crystal & method & result \\
\hline
selenium diffusion via the O–Si⁴⁺–O path around site 21 (∠Si–O–Si = 150° and 141°) in Si(001)/SiO$_2$ interface model B & r2SCAN (CP2K, relaxed) & site energy difference (final site minus initial site) -1.02 eV; migration barrier 0.41 eV \\
sulfur hop along Si(IV)-O-Si(IV) bridge no. 38 (bond angle 145°) in model E of amorphous SiO$_2$ & PET-MAD (a learned potential) & formation energy with respect to the atom in crystalline silicon 3.27 eV; migration barrier 0.477 eV \\
Σ19(331) Rh grain boundary with Si at interstitial site 2, B at interstitial site 3, B at the loose substitutional site and Si at the tight substitutional site in a 2-fold supercell & PET-MAD (a learned potential) & grain boundary segregation energy per defect -0.547 eV; grain boundary energy 0.0983 J m-2; GB excess volume 1.44 angstrom \\
the reaction of two HF with F2(HO)Si-OSiH3 & OrbMol (a learned potential, on PBE0 structures) & activation barrier 0.134 eV; ΔE$_{rxn}$ -0.089 eV \\
B-doped a-Ti$_{0.33}$Si$_{0.67}$/Si contact (sample 3, dopant on Si site 2 in the film, coordination 3 Ti + 2 Si) & r2SCAN (VASP, relaxed) & segregation energy ΔE$_{seg}$ vs. bulk -0.757 eV; n-SBH change 0.0431 eV; ΔV on dopant incorporation 0.237 Å3 \\
O$_2$ on 1 ML Rh/Pt(111) with 3/8 ML coadsorbed oxygen (distant from the pair) & PET-MAD (a learned potential) & O$_2$ dissociation barrier height 0.00 eV; energy of dissociative adsorption of O$_2$ -5.54 eV \\
Mo Σ7(123) GB with interstitials S (site 1) and C (site 3) plus S substituting for Mo at the compressed site & LDA (CP2K, unrelaxed, minimal basis) & GB resistance-area product (RA) 0.7631 fΩ m² \\
O–Si(IV)–O diffusion step for germanium at the model D interface between Si(110) and SiO$_2$ (around site 20, Si–O–Si angles of 140° and 144°) with +3.0% applied strain & PET-MAD (a learned potential) & site energy difference (final site minus initial site) -0.921 eV; migration barrier 1.38 eV \\
a (10-14) grain boundary in Ru, second form & r2SCAN (our DFT code, on a learned potential's structure) & GB resistance-area product (RA) 0.5065 fΩ m² \\
Pb hopping along O-Si⁴⁺-O at a Si(001)/SiO2 interface, model A (around 8: Si-O-Si 134° and 125°) at +5.2% strain & PET-MAD (a learned potential) & formation energy with respect to the atom in crystalline silicon 2.40 eV; site energy difference (final site minus initial site) -0.540 eV \\
B hopping along O-Si⁴⁺-O at a thick rough Si(001)/SiO2 interface, model C (around 34: Si-O-Si 150° and 149°) & HSE06 (VASP, on relaxed structures) & site energy difference (final site minus initial site) -0.726 eV; migration barrier 1.98 eV \\
the insertion of BF into H3Si-SiH3 & r2SCAN (PySCF) & insertion TS energy relative to isolated reactants 71.82 kJ/mol; reaction energy ΔE -164.77 kJ/mol; singlet–triplet gap of the inserting species 289.39 kJ/mol \\